Computed values

The band of the umbrella of CH3 bonded to N (4 modes per cell) at the reacting site after the step Si-H* + HfCp(NMe2)3 → Si-Hf(C5H5)(NMe2)2* + HNMe2 on (2×1)-reconstructed Si(100) surface with each dimer atom capped by a single H (cell area 1.2 nm²) was studied in r2SCAN+rVV10 (remark: the product may have lower forms), where its intensity-weighted band centre (harmonic) equals 1432 cm-1 and its harmonic wavenumber with deuterium substituted for hydrogen equals 1075 cm-1.